DFT (PBE) run on monoclinic LiAg₃Cl₄ (C2/m), (001) biaxial strain, ε = +3% finished: lattice constant a = 13.35 Å, lattice constant b = 3.988 Å, lattice constant c = 6.579 Å, density = 4.566 g/cm³, mean distance to the nearest neighbour = 2.677 Å, shortest distance from Li to its first shell of neighbours = 2.628 Å
DFT (PBEsol) run on rhombohedral ZnBiF₆ (R-3), ε_[0001] = +2.4%, uniaxial finished: lattice constant a = 5.504 Å, lattice constant c = 14.69 Å, density = 5.019 g/cm³, mean distance to the nearest neighbour = 2.016 Å, shortest distance from F to its first shell of neighbours = 1.996 Å, longest distance from F to its first shell of neighbours = 2.153 Å
DFT (PBE) run on orthorhombic ordered In₀.₈₇₅Ga₀.₁₂₅ (Cmmm), ε_[100] = -0.75%, uniaxial finished: lattice constant a = 6.422 Å, lattice constant b = 9.765 Å, lattice constant c = 6.723 Å, density = 6.880 g/cm³, mean distance to the nearest neighbour = 3.211 Å, shortest distance from In to its first shell of neighbours = 3.211 Å
DFT (PBEsol) run on tetragonal zircon BiVO₄, at p = 6 GPa finished: lattice constant a = 7.170 Å, lattice constant c = 6.363 Å, density = 6.577 g/cm³, mean distance to the nearest neighbour = 1.810 Å, shortest distance from O to its first shell of neighbours = 1.707 Å, longest distance from O to its first shell of neighbours = 1.707 Å; vs observed: BiVO4 (dreyerite, I41/amd) at ambient pressure: density 6.25 g/cm³ (X-ray); BiVO4 (dreyerite, zircon type, I41/amd) at ambient pressure: a = 7.303 Å (single crystal, X-ray diffraction)